Calculated properties

amorphous Ta2O5 with 4.7×10¹⁴ OH/cm², reaction O-H* + MoCl5 → O-MoCl4* + HCl at a full inhibitor layer of bis(dimethylamino)dimethylsilane (bound by SiMe2(NMe2)2 + H* → SiC4H12N* + C2H7N; 3.1 per nm²), less one molecule per cell,, surface cell area 1.27 nm², p = 10 Pa | transition-state theory on rev-vdW-DF2//r2SCAN+rVV10 (remark: not checked against measurements; an unconfirmed saddle; one patch of a glass that a learned potential made; other bonds change too; the slab has a lower form; with estimated vibrations) | log10 of the reactive sticking coefficient at 400 °C -2.4